First-principles data

HSE06 ΔSCF run on heterostructure of SiO₂ on 4H-SiC with (112̄0) substrate orientation, Si atom (bonded to 3 O at 1.61 to 1.72 Å and 1 C at 1.79 Å; 3.0 Å from the defect's centre; 0.4 Å into the amorphous SiO2 from the interface) at Si on C's site (charge +2; 2.6 Å into the 4H-SiC from the interface) in a stack (remark: atoms' shifts narrowly missed their lab check; one small model of the interface; includes a wider rearrangement of the stack; atoms move off their sites; the frozen core made Si's shifts 12% too large in test molecules; includes this model's interface dipole; not converged with the cell's size) finished: Si 2p CLS vs. the mean BE inside defect-free 4H-SiC = 3.42 eV